Al3GaP2Sb2 [Amm2, #38], uniaxial [001] strain of -1% / HSE / lattice parameter a 4.119 Å / cell length b 8.237 Å / unit-cell edge length c 11.54 Å / density 3.870 g/cc / mean distance to the closest neighbouring atom 2.470 Å / shortest bond length from P to its first coordination sphere 2.423 Å
Ga2Al3N5 [Imm2] / HSE / lattice parameter a 3.125 Å / cell length b 15.62 Å / unit-cell edge length c 4.411 Å / density 4.478 g/cc / mean distance to the closest neighbouring atom 1.898 Å / shortest bond length from Al to its first coordination sphere 1.885 Å
Zr5Sb4 [P63/mcm] / GGA-PBEsol / average volume per atom 21.6 Å³ per atom
TiSnSe4 [P-42c, #112] / LDA / N(E) within ~0.4 eV of EF 0.276 states/eV per atom
Ca4Sn2S3O5 [Pm], +1% biaxial strain in the (001) plane / SCAN+rVV10 / calculated minimum direct band gap 1.167 eV
La3RuPb [Pm-3m] / GGA-PBEsol / bulk modulus K 57 GPa
ZrS2 [P63mc], +1% biaxial strain in the (0001) plane / LDA (remark: doubtful: differences from other cells or methods may come from unequal k-meshes, smearings or other settings) / me* 0.76 m_0
BiAu4In2Sb [Amm2, #38], uniaxial [010] strain of -1.6% / r²SCAN / N(E) within ~0.4 eV of EF 0.367 states/eV per atom / stress along the uniaxial loading direction (positive for tension) -0.758 GPa
Tl2LiMnH6 [P-3m1], at 4 GPa / r²SCAN / total magnetic moment per atom 0.20 μB/atom
CdH12TeO9 [R3, #146] / GGA-PBEsol (remark: doubtful) / harmonic average of the effective mass of holes over crystal directions 4.824 m_0
Sr2Ti2Sb2OF2 [I4/mmm], +1% biaxial strain in the (001) plane / BLYP / N(E) within ~0.2 eV of EF 0.441 states/eV per atom
In8Rh4Ir2SrBa [P2/m, #10] / r²SCAN / N(E) within ~0.4 eV of EF 0.506 states/eV per atom